First-principles data

Crystal  Space group  Theory  Remark  Result
In2Al5Sb7  I-4m2  r²SCAN  -  hole effective mass mh* harmonically averaged over directions 0.173 mₑ
Ag2ScF5  Immm  r²SCAN  doubtful  hole effective mass mh* harmonically averaged over directions 2.971 mₑ
Mg4SnS4Te  R3m  revTPSS  -  hole effective mass mh* harmonically averaged over directions 0.407 mₑ
InGaBP3  Imm2  LMBJ  -  hole effective mass mh* harmonically averaged over directions 0.301 mₑ
Bi2Sb4O8Te  P-1  GGA-PBEsol  doubtful: two programs disagree under PBEsol  hole effective mass mh* harmonically averaged over directions 0.740 mₑ
Cs2K2OAt2  I4/mmm  DFT-LDA  doubtful  hole effective mass mh* harmonically averaged over directions 1.954 mₑ
GeC2N2S2  P-1  DFT-LDA  doubtful  hole effective mass mh* harmonically averaged over directions 1.127 mₑ
YSc2Cu3O6  C2/m  revTPSS  doubtful  hole effective mass mh* harmonically averaged over directions 3.829 mₑ
Be2Zn3CdSeS3Te2  P1  HSE  -  hole effective mass mh* harmonically averaged over directions 0.490 mₑ; Voigt–Reuss–Hill shear modulus 31.51 GPa; polycrystalline Young's modulus (Hill) 80.97 GPa; maximum zone-centre phonon frequency ω_max of the modelled cell 524.3 cm-1; mixing energy relative to Be2Zn3CdSe4Te2 and Be2Zn3CdS4Te2 in the P1 structure 10.15 meV per atom; polycrystalline Poisson's ratio ν (Hill average) 0.285
LaSb2O4I  P4/mmm  GGA-PBEsol  -  hole effective mass mh* harmonically averaged over directions 0.764 mₑ
TiAuIn  F-43m  TASK  -  hole effective mass mh* harmonically averaged over directions 0.846 mₑ
HgZn5Se6  P3m1  r2SCAN+rVV10  -  hole effective mass mh* harmonically averaged over directions 0.335 mₑ